DFT results

According to HSE06-D3(BJ)//r²SCAN+rVV10, the reaction NH3(g) → NH2* + H* (dissociative adsorption) at the two atoms of one dimer (bare Si and bare Si) on H-terminated Si(001)-(2×1) except at the reaction site (2.36 nm² simulation cell) (remark: r2SCAN+rVV10 missed its lab check on barriers) has a surface reaction barrier from the adsorbed reactant, E_act of 0.90 eV, a TS energy vs. separated reactants of -0.53 eV and a reverse activation energy of 1.83 eV.
At the rev-vdW-DF2//r²SCAN+rVV10 level, the reaction O-H* + SiHCl3 → O-SiCl3* + H2 on amorphous SiO2 with 4.1 OH per nm² (1.45 nm² cell) (remark: r2SCAN+rVV10 missed its lab check on barriers; one patch of a glass that a learned potential made; the slab has a lower form) shows an ETS − EIS, with the adsorbed state as initial state (IS) of 1.23 eV and an apparent activation energy relative to the separated reactants of 0.65 eV.